We ran PBEsol on the band of the antisymmetric W-F stretch of F bonded to W (mixed with the motion of the slab's own bonds; the higher in wavenumber of 2 such; 2 modes per cell) at the reacting site after the step O-SiMe3* + WF6 → O-WF5* + SiMe3F (earlier: SiMe3(NMe2) binds at O-H and loses NMe2 as HNMe2) on hydroxylated (101) face of α-cristobalite SiO2 with 4.9 OH nm⁻² present as single silanols (1.6 nm² supercell) (remark: not checked against measurements; the product may have lower forms; less sure, as it couples to atoms that were held) and found that its infrared band strength per cell for out-of-plane polarisation is 38 km/mol.
We ran PBEsol on the band of the rock of CH3 bonded to N (mixed with the antisymmetric N-C stretch of CH3 bonded to N; the 2nd highest in wavenumber of 3 such; 2 modes per cell) at the reacting site after the step N-H* + HfCp(NMe2)3 → N-Hf(C5H5)(NMe2)2* + HNMe2 on β-Si3N4(0001) with 6.0 NH2/nm² and 6.0 NH/nm² (1.5 nm² supercell) (remark: not checked against measurements; the product may have lower forms) and found that its infrared band strength per cell for out-of-plane polarisation is 1.8 km/mol.
We ran r²SCAN+rVV10 on the band of the scissor of SiH2 bonded to two Si (one mode per cell) at the reacting site before the step H* + H* → H2(g) (with both atoms from the first of two neighbouring top atoms that aren't dimerised (SiH-H and GeH-H); each site atom also has an outer H) on hydrogen-terminated Si(001) 2×1 surface (2.4 nm² supercell) (remark: not checked against measurements) and found that its infrared band strength per cell for out-of-plane polarisation is 16 km/mol.
We ran PBEsol on the band of the rock of CH3 bonded to C (mixed with the C-C stretch of CH3 bonded to C; wag of CH2 bonded to C and three Mo; the 3rd highest in wavenumber of 5 such; one mode per cell) at the reacting site after the step ZnEt2 → ZnEt* + Et* on bare Mo(110) surface (1.1 nm² supercell) (remark: not checked against measurements; the product may have lower forms) and found that its infrared band strength per cell for out-of-plane polarisation is 0.1 km/mol.